{"formula": "amorphous In-Ga-Zn oxide (In:Ga:Zn = 4:1:1)", "case": "O atom (bonded to 3 In; 3.92 Å from the defect) at an O vacancy holding one H (charge +1; as H on metal; the missing O was bonded to 4 In; nearest metals In at 2.1 Å, In at 2.3 Å, In at 2.5 Å, In at 2.6 Å and Ga at 3.3 Å)", "xc": "LAK on r2SCAN geometries", "remark": "such values missed their lab check; a learned potential made the glass", "NQCC C_Q for ¹⁷O [MHz]": 3.70}
{"formula": "amorphous InGaO_x (In/Ga = 1/2)", "case": "O atom (bonded to 1 In and 2 Ga; 3.49 Å from the defect) at interstitial H (charge -1; as H on metal; nearest metals In at 1.8 Å, In at 2.0 Å, Ga at 2.7 Å, Ga at 2.9 Å and Ga at 3.0 Å)", "xc": "DFT-r2SCAN", "remark": "such values missed their lab check; a learned potential made the glass; usually not the lowest form at this charge", "NQCC C_Q for ¹⁷O [MHz]": -4.59, "quadrupolar asymmetry": 0.58}
{"formula": "amorphous In-Ga-Zn oxide (In:Ga:Zn = 1:3:6)", "case": "O atom (bonded to 1 In and 3 Zn at 1.95 to 2.09 Å), defect-free, quenched sample 6", "xc": "DFT-r2SCAN", "remark": "such values missed their lab check; a learned potential made the glass", "NQCC C_Q for ¹⁷O [MHz]": -2.87, "quadrupolar asymmetry": 0.45}
{"formula": "amorphous oxide with a metal composition of In:Ga:Zn = 1:3:2", "case": "O atom (bonded to 2 In and 2 Zn; 3.60 Å from the defect) at interstitial H (charge +1; as a hydroxyl; nearest metals Zn at 2.4 Å, In at 2.5 Å, Zn at 2.6 Å, Ga at 2.8 Å and Zn at 3.5 Å)", "xc": "DFT-r2SCAN", "remark": "such values missed their lab check; a learned potential made the glass", "NQCC C_Q for ¹⁷O [MHz]": -1.74, "quadrupolar asymmetry": 0.27}
{"formula": "amorphous oxide with a metal composition of In:Ga:Zn = 5:1:6", "case": "O atom (bonded to 2 In and 1 Zn; 3.71 Å from the defect) at interstitial H (charge +1; as a hydroxyl; nearest metals Zn at 2.4 Å, Zn at 2.4 Å, In at 2.6 Å, Ga at 2.7 Å and In at 2.9 Å)", "xc": "HSE06 on r2SCAN geometries", "remark": "such values missed their lab check; a learned potential made the glass", "NQCC C_Q for ¹⁷O [MHz]": 3.89}
{"formula": "amorphous GaZnO_x (Ga/Zn = 2/1)", "case": "O atom (bonded to 2 Ga and 1 Zn; 3.11 Å from the defect) at an O vacancy (charge 0; the missing O was bonded to 2 Ga and 1 Zn; nearest metals Ga at 1.4 Å, Ga at 1.6 Å, Zn at 2.4 Å, Ga at 3.1 Å and Ga at 3.3 Å)", "xc": "HSE06 on r2SCAN geometries", "remark": "such values missed their lab check; a learned potential made the glass", "NQCC C_Q for ¹⁷O [MHz]": 4.29}
{"formula": "amorphous oxide with a metal composition of In:Ga:Zn = 1:4:1", "case": "O atom (bonded to 2 Ga and 2 Zn; to 1 Ga and 2 Zn without the defect; 3.30 Å from the defect) at interstitial H (charge +1; as a hydroxyl; nearest metals Ga at 2.3 Å, In at 2.5 Å, In at 2.5 Å, Ga at 2.6 Å and Ga at 2.8 Å)", "xc": "DFT-r2SCAN", "remark": "such values missed their lab check; a learned potential made the glass; the sign means little, as η is near 1", "NQCC C_Q for ¹⁷O [MHz]": -3.23, "quadrupolar asymmetry": 0.93}
{"formula": "low-density amorphous InGaZnO4 (5.24 g/cm³)", "case": "O atom (bonded to 2 In and 2 Zn; 3.98 Å from the defect) at an O vacancy with one H 3.1 Å away (charge -1; as H on metal; the missing O was bonded to 1 In, 2 Ga and 1 Zn; the metals nearest to the vacant site are Zn at 1.6 Å, In at 2.0 Å, Ga at 2.3 Å, In at 3.2 Å and Ga at 3.4 Å)", "xc": "DFT-r2SCAN", "remark": "such values missed their lab check; a learned potential made the glass; it may ionize in a larger cell; metals trap two of the electrons, and in HSE06 such forms are almost never as stable as charge +1", "NQCC C_Q for ¹⁷O [MHz]": 3.16, "quadrupolar asymmetry": 0.81}
{"formula": "amorphous In-Ga-Zn oxide (In:Ga:Zn = 2:1:2)", "case": "O atom (bonded to 2 In, 1 Ga and 1 Zn at 1.85 to 2.56 Å), defect-free, quenched sample 7", "xc": "HSE06 on r2SCAN geometries", "remark": "such values missed their lab check; a learned potential made the glass", "NQCC C_Q for ¹⁷O [MHz]": 3.58}
{"formula": "amorphous InGaO_x (In/Ga = 1/5)", "case": "O atom (bonded to 3 Ga; 2.68 Å from the defect) at an O vacancy (charge +2; the missing O was bonded to 3 Ga; nearest metals Ga at 1.8 Å, Ga at 1.9 Å, Ga at 3.3 Å, Ga at 3.5 Å and Ga at 3.6 Å)", "xc": "LAK on r2SCAN geometries", "remark": "such values missed their lab check; a learned potential made the glass; includes a lasting rearrangement of the glass", "NQCC C_Q for ¹⁷O [MHz]": 5.74}
{"formula": "amorphous-phase In2O3", "case": "O atom (bonded to 4 In; 3.48 Å from the defect) (the higher in coupling of 2 such) at an O vacancy (charge +2; the missing O was bonded to 3 In; nearest metals In at 2.2 Å, In at 2.3 Å, In at 2.4 Å, In at 3.1 Å and In at 3.2 Å)", "xc": "LAK on r2SCAN geometries", "remark": "such values missed their lab check; a learned potential made the glass; the sign means little, as η is near 1", "NQCC C_Q for ¹⁷O [MHz]": 2.28}
{"formula": "amorphous GaZnO_x (Ga/Zn = 5/1)", "case": "O atom (bonded to 3 Ga at 1.83 to 1.91 Å), quenched sample no. 8, free of defects", "xc": "HSE06 on r2SCAN geometries", "remark": "such values missed their lab check; a learned potential made the glass", "NQCC C_Q for ¹⁷O [MHz]": 5.66}
{"formula": "amorphous In-Ga-Zn oxide (In:Ga:Zn = 3:2:1)", "case": "O atom (bonded to 1 In and 2 Ga; to 2 In and 2 Ga without the defect; 2.45 Å from the defect) at an O vacancy holding two H (charge +2; as one H on metal and a hydroxyl; the missing O was bonded to 3 In and 1 Ga; nearest metals In at 2.1 Å, In at 2.2 Å, Ga at 2.4 Å, In at 2.4 Å and Ga at 3.7 Å)", "xc": "HSE06 on r2SCAN geometries", "remark": "such values missed their lab check; a learned potential made the glass; the sign means little, as η is near 1", "NQCC C_Q for ¹⁷O [MHz]": -3.60}
{"formula": "amorphous InGaO_x (In/Ga = 1/1)", "case": "O atom (bonded to 1 In and 2 Ga; 3.05 Å from the defect) at interstitial H (charge +1; as a hydroxyl; nearest metals Ga at 2.5 Å, In at 2.6 Å, Ga at 2.6 Å, Ga at 2.7 Å and In at 2.8 Å)", "xc": "HSE06 on r2SCAN geometries", "remark": "such values missed their lab check; a learned potential made the glass; includes a lasting rearrangement of the glass", "NQCC C_Q for ¹⁷O [MHz]": 5.97}
{"formula": "amorphous InGaO_x (In/Ga = 2/1)", "case": "O atom (bonded to 4 In at 2.12 to 2.38 Å), quenched sample no. 3, free of defects", "xc": "HSE06 on r2SCAN geometries", "remark": "such values missed their lab check; a learned potential made the glass", "NQCC C_Q for ¹⁷O [MHz]": 2.09}
{"formula": "amorphous InZnO_x (In/Zn = 5/1)", "case": "O atom (bonded to 3 In and 1 Zn at 1.91 to 2.23 Å), quenched sample no. 6, free of defects", "xc": "DFT-r2SCAN", "remark": "such values missed their lab check; a learned potential made the glass; the sign means little, as η is near 1", "NQCC C_Q for ¹⁷O [MHz]": 0.72, "quadrupolar asymmetry": 0.90}
{"formula": "amorphous InZnO_x (In/Zn = 1/3)", "case": "O atom (bonded to 1 In and 3 Zn; to 2 In and 2 Zn without the defect; 2.03 Å from the defect) at an O vacancy with one H 3.5 Å away (charge -1; as H on metal; the missing O was bonded to 1 In and 3 Zn; the metals nearest to the vacant site are Zn at 1.5 Å, Zn at 2.0 Å, Zn at 2.1 Å, In at 2.1 Å and In at 3.5 Å)", "xc": "LAK on r2SCAN geometries", "remark": "such values missed their lab check; a learned potential made the glass; it may ionize in a larger cell; metals trap two of the electrons, and in HSE06 such forms are almost never as stable as charge +1", "NQCC C_Q for ¹⁷O [MHz]": -0.81}
{"formula": "amorphous InZnO_x (In/Zn = 2/1)", "case": "O atom (bonded to 3 In and 1 Zn at 2.01 to 2.26 Å), quenched sample no. 6, free of defects", "xc": "DFT-r2SCAN", "remark": "such values missed their lab check; a learned potential made the glass", "NQCC C_Q for ¹⁷O [MHz]": 2.19, "quadrupolar asymmetry": 0.11}
{"formula": "amorphous InGaO_x (In/Ga = 3/1)", "case": "O atom (bonded to 4 In at 2.15 to 2.19 Å), quenched sample no. 6, free of defects", "xc": "DFT-r2SCAN", "remark": "such values missed their lab check; a learned potential made the glass", "NQCC C_Q for ¹⁷O [MHz]": -2.20, "quadrupolar asymmetry": 0.78}
{"formula": "amorphous oxide with a metal composition of In:Ga:Zn = 2:1:3", "case": "O atom (bonded to 2 In, 1 Ga and 1 Zn; to 2 In, 1 Ga and 2 Zn without the defect; 3.42 Å from the defect) at interstitial H (charge -1; as H on metal; nearest metals Zn at 1.6 Å, In at 1.9 Å, Zn at 2.4 Å, Zn at 2.5 Å and Ga at 2.9 Å)", "xc": "LAK on r2SCAN geometries", "remark": "such values missed their lab check; a learned potential made the glass; usually not the lowest form at this charge", "NQCC C_Q for ¹⁷O [MHz]": 2.48}
{"formula": "amorphous oxide with a metal composition of In:Ga:Zn = 10:1:1", "case": "O atom (bonded to 2 In and 1 Ga; 3.47 Å from the defect) at an O vacancy holding one H (charge -1; as H on metal; the missing O was bonded to 3 In and 1 Ga; nearest metals In at 1.8 Å, Ga at 1.9 Å, In at 2.4 Å, In at 2.8 Å and In at 3.4 Å)", "xc": "DFT-r2SCAN", "remark": "such values missed their lab check; a learned potential made the glass; it may ionize in a larger cell; metals trap two of the electrons, and in HSE06 such forms are almost never as stable as charge +1", "NQCC C_Q for ¹⁷O [MHz]": 3.90, "quadrupolar asymmetry": 0.51}
{"formula": "amorphous oxide with a metal composition of In:Ga:Zn = 2:3:1", "case": "O atom (bonded to 3 Ga; 2.89 Å from the defect) at an O vacancy holding one H (charge +1; as H on metal; the missing O was bonded to 2 In and 2 Ga; nearest metals Ga at 1.9 Å, Ga at 2.2 Å, In at 2.4 Å, In at 2.4 Å and Zn at 3.5 Å)", "xc": "HSE06 on r2SCAN geometries", "remark": "such values missed their lab check; a learned potential made the glass", "NQCC C_Q for ¹⁷O [MHz]": 6.56}
{"formula": "amorphous InZnO_x (In/Zn = 1/2)", "case": "O atom (bonded to 1 In and 3 Zn; 3.69 Å from the defect) at an O vacancy with one H 2.9 Å away (charge -1; as H on metal; the missing O was bonded to 4 Zn; the metals nearest to the vacant site are Zn at 1.5 Å, Zn at 1.6 Å, Zn at 1.8 Å, Zn at 2.3 Å and Zn at 3.2 Å)", "xc": "HSE06 on r2SCAN geometries", "remark": "such values missed their lab check; a learned potential made the glass; it may ionize in a larger cell; metals trap two of the electrons, and in HSE06 such forms are almost never as stable as charge +1", "NQCC C_Q for ¹⁷O [MHz]": -1.40}
{"formula": "amorphous-phase Ga2O3", "case": "O atom (bonded to 2 Ga; 3.78 Å from the defect) at an O vacancy (charge 0; the missing O was bonded to 3 Ga; nearest metals Ga at 1.4 Å, Ga at 1.7 Å, Ga at 2.5 Å, Ga at 3.3 Å and Ga at 3.4 Å)", "xc": "LAK on r2SCAN geometries", "remark": "such values missed their lab check; a learned potential made the glass", "NQCC C_Q for ¹⁷O [MHz]": 5.09}
{"formula": "amorphous InZnO_x (In/Zn = 1/5)", "case": "O atom (bonded to 5 Zn; to 4 Zn without the defect; 3.32 Å from the defect) at interstitial H (charge -1; as H on metal; nearest metals Zn at 1.6 Å, Zn at 1.8 Å, Zn at 2.2 Å, Zn at 3.3 Å and Zn at 3.3 Å)", "xc": "HSE06 on r2SCAN geometries", "remark": "such values missed their lab check; a learned potential made the glass; usually not the lowest form at this charge; includes a lasting rearrangement of the glass", "NQCC C_Q for ¹⁷O [MHz]": 2.93}
{"formula": "amorphous GaZnO_x (Ga/Zn = 1/2)", "case": "O atom (bonded to 1 Ga and 2 Zn; 3.22 Å from the defect) at an O vacancy with one H 2.4 Å away (charge -1; as H on metal; the missing O was bonded to 1 Ga and 3 Zn; the metals nearest to the vacant site are Zn at 1.6 Å, Ga at 1.8 Å, Zn at 2.0 Å, Zn at 2.5 Å and Zn at 3.5 Å)", "xc": "LAK on r2SCAN geometries", "remark": "such values missed their lab check; a learned potential made the glass; metals trap two of the electrons, and in HSE06 such forms are almost never as stable as charge +1", "NQCC C_Q for ¹⁷O [MHz]": 5.41}
{"formula": "amorphous oxide with a metal composition of In:Ga:Zn = 1:1:2", "case": "O atom (bonded to 2 In and 2 Zn at 1.97 to 2.15 Å), quenched sample no. 8, free of defects", "xc": "HSE06 on r2SCAN geometries", "remark": "such values missed their lab check; a learned potential made the glass", "NQCC C_Q for ¹⁷O [MHz]": -2.32}
{"formula": "amorphous In-Ga-Zn oxide (In:Ga:Zn = 1:1:4)", "case": "O atom (bonded to 1 In, 1 Ga and 2 Zn; 3.26 Å from the defect) at an O vacancy (charge 0; the missing O was bonded to 4 Zn; nearest metals Zn at 1.6 Å, Zn at 1.7 Å, Zn at 1.8 Å, Zn at 1.8 Å and Ga at 3.5 Å)", "xc": "DFT-r2SCAN", "remark": "such values missed their lab check; a learned potential made the glass; the sign means little, as η is near 1", "NQCC C_Q for ¹⁷O [MHz]": -1.55, "quadrupolar asymmetry": 0.94}
{"formula": "amorphous oxide with a metal composition of In:Ga:Zn = 1:2:1", "case": "O atom (bonded to 2 Ga and 1 Zn; 3.93 Å from the defect) at interstitial H (charge -1; as a hydroxyl; nearest metals Zn at 2.5 Å, Zn at 2.5 Å, Ga at 2.6 Å, Ga at 2.6 Å and Ga at 2.9 Å)", "xc": "DFT-r2SCAN", "remark": "such values missed their lab check; a learned potential made the glass; metals trap two of the electrons, and in HSE06 such forms are almost never as stable as charge +1; includes a lasting rearrangement of the glass", "NQCC C_Q for ¹⁷O [MHz]": 5.72, "quadrupolar asymmetry": 0.53}
{"formula": "amorphous GaZnO_x (Ga/Zn = 1/5)", "case": "O atom (bonded to 1 Ga and 3 Zn; 2.59 Å from the defect) at an O vacancy holding one H (charge -1; as H on metal; the missing O was bonded to 4 Zn; nearest metals Zn at 1.6 Å, Zn at 1.7 Å, Zn at 1.7 Å, Zn at 2.2 Å and Zn at 3.5 Å)", "xc": "HSE06 on r2SCAN geometries", "remark": "such values missed their lab check; a learned potential made the glass; metals trap two of the electrons, and in HSE06 such forms are almost never as stable as charge +1", "NQCC C_Q for ¹⁷O [MHz]": -3.22}
{"formula": "amorphous GaZnO_x (Ga/Zn = 1/1)", "case": "O atom (bonded to 3 Ga and 1 Zn; 3.11 Å from the defect) at an O vacancy (charge 0; the missing O was bonded to 2 Ga and 1 Zn; nearest metals Ga at 1.5 Å, Ga at 1.7 Å, Ga at 3.5 Å, Ga at 3.6 Å and Zn at 3.6 Å)", "xc": "DFT-r2SCAN", "remark": "such values missed their lab check; a learned potential made the glass; includes a lasting rearrangement of the glass", "NQCC C_Q for ¹⁷O [MHz]": 3.99, "quadrupolar asymmetry": 0.86}
{"formula": "amorphous InZnO_x (In/Zn = 1/1)", "case": "O atom (bonded to 4 In; 2.96 Å from the defect) at interstitial H (charge +1; as a hydroxyl; nearest metals Zn at 2.5 Å, In at 2.6 Å, In at 2.6 Å, In at 2.7 Å and In at 3.1 Å)", "xc": "HSE06 on r2SCAN geometries", "remark": "such values missed their lab check; a learned potential made the glass; includes a lasting rearrangement of the glass", "NQCC C_Q for ¹⁷O [MHz]": 1.91}